According to HSE06-D3(BJ)//r2SCAN+rVV10 with a ωB97M-V cluster correction, the reaction O-SiMe(NMe2)2* + H2O → O-SiMe(NMe2)(OH)* + HNMe2 (co-reactant's ligand exchange; following O-H* + SiMe(NMe2)3 → O-SiMe(NMe2)2* + HNMe2; the grafted Si is bonded to one O of the surface) on hydroxylated α-cristobalite SiO2(101) (single silanols, 4.9 OH/nm²) (simulation cell of area 1.63 nm²) (remark: r2SCAN+rVV10 missed its lab check on barriers; a higher saddle may lie on the way) has an activation energy Ea measured from the adsorbed state of 0.94 eV, an energy of the transition state with respect to the infinitely separated reactants of 0.22 eV and a barrier for the reverse step from an intermediate of 0.09 eV.